Simulation summary

The coherent (111) twin boundary in cubic CdTe (space group F-43m, cubic) (rotational twin, free-hole concentration 2×10²⁰ cm⁻³) was studied in LDA on r2SCAN geometries (remark: not checked against measurements), where its planar fault energy equals 7.3 mJ/m².
The coherent twin boundary on (111) in ZnS (space group F-43m) (a rotation twin, under 2% tensile biaxial strain in the plane) was studied in LDA on r2SCAN geometries (remark: not checked against measurements), where its planar fault energy equals 11.0 mJ/m².
The intrinsic stacking fault (ISF) on (111) in cubic ZnSe (space group F-43m, cubic) (n = 2×10²⁰ cm⁻³) was studied in LDA on r2SCAN geometries (remark: not checked against measurements), where its planar fault energy equals 25.2 mJ/m².
The coherent (111) twin boundary in cubic BAs (space group F-43m, cubic) (rotation twin, +3% strain along the plane normal (tension positive), mechanical work at that constant stress taken into account) was studied in r2SCAN meta-GGA (remark: not checked against measurements), where its planar fault energy equals -1.4 mJ/m².
The antiphase boundary with (110) as its boundary plane in cubic InAs (space group F-43m, cubic) (offset in-plane from the ideal structure, free-electron density n<sub>e</sub> = 2×10²⁰/cm³) was studied in HSE06 on r2SCAN geometries (remark: not checked against measurements; the cell has little or no gap), where its planar fault energy equals 434 mJ/m².
Within r2SCAN meta-GGA, the intrinsic (111) stacking fault in a random A1-type Au<sub>0.75</sub>Pt<sub>0.25</sub> solid solution (neglecting segregation) (remark: this method missed its lab check) is found to have an excess energy of the fault per unit area of 87.3 mJ/m².
Within LDA on r2SCAN geometries, the I1 stacking fault on (0001) in AlN (space group P63mc) (under 2% compressive biaxial strain in the plane) (remark: not checked against measurements) is found to have a planar fault energy of 70.4 mJ/m².
Within r2SCAN meta-GGA, the IDB*-type inversion domain boundary on the (10-10) plane of hexagonal InN (space group P6<sub>3</sub>mc, hexagonal) (3% tensile strain normal to the plane, including the work done against the constant normal stress) (remark: not checked against measurements) is found to have a planar fault energy of 169 mJ/m².
The coherent (111) twin boundary in cubic Si (space group Fd-3m, cubic) (3% tensile strain normal to the plane, including the work done against the constant normal stress) was studied in LDA on r2SCAN geometries (remark: not checked against measurements), where its planar fault energy equals 0.7 mJ/m².
The IDB*-type inversion domain boundary on the (10-10) plane of hexagonal ZnO (space group P6<sub>3</sub>mc, hexagonal) (p-type, carrier concentration 2×10²⁰ cm⁻³) was studied in HSE06 on r2SCAN geometries (remark: not checked against measurements; the cell has little or no gap), where its planar fault energy equals 149 mJ/m².
Within HSE06 on r2SCAN geometries, the coherent (111) twin boundary in cubic BN (space group F-43m, cubic) (rotational twin, 3% compressive strain normal to the plane, including the work against the corresponding constant stress) (remark: not checked against measurements) is found to have a planar fault energy of 159 mJ/m².
The (0001) stacking fault (5,2) in hexagonal SiC (space group P6<sub>3</sub>mc, hexagonal) (4H polytype, Zhdanov notation read towards the Si face) was studied in r2SCAN meta-GGA (remark: not checked against measurements), where its planar fault energy equals -0.8 mJ/m².
Within PBEsol on r2SCAN geometries, the inclusion of four cubically stacked layers on (0001) in GaAs (space group P63mc) (both faces together) (remark: not checked against measurements) is found to have a planar fault energy of -102 mJ/m².
The coherent (111) twin boundary in cubic InP (space group F-43m, cubic) (rotation twin, in-plane biaxial strain of −2%) was studied in PBEsol on r2SCAN geometries (remark: not checked against measurements), where its planar fault energy equals 5.2 mJ/m².
The coherent (111) twin boundary in cubic Ni<sub>3</sub>Si (space group Pm-3m, cubic) was studied in PBEsol on r2SCAN geometries (remark: not checked against measurements), where its planar fault energy equals 238 mJ/m².
The intrinsic stacking fault (ISF) on (111) in cubic Pd (space group Fm-3m, cubic) (ε<sub>∥</sub> = −2% (biaxial, in-plane, tension positive)) was studied in LDA on r2SCAN geometries (remark: not checked against measurements), where its planar fault energy equals 151 mJ/m².